Computed values

## amorphous InGaZnO4 of low density (5.24 g/cm³), O atom (bonded to 3 In; 3.42 Å from the defect) at an O vacancy (charge +2; the missing O was bonded to 1 In, 1 Ga and 1 Zn; nearest metals In at 2.5 Å, Zn at 2.7 Å, Ga at 2.8 Å, Zn at 3.0 Å and In at 3.1 Å)
r2SCAN results
remark: not checked against measurements; a learned potential made the glass; without the cell's charged background, about 0.2 eV higher per unit of positive charge; with the core hole its sign may differ
initial-state O 1s binding-energy shift (relative to its element's mean in the defect-free film): -0.29 eV
initial-state O 1s binding-energy shift (relative to the same atom without the defect): -0.10 eV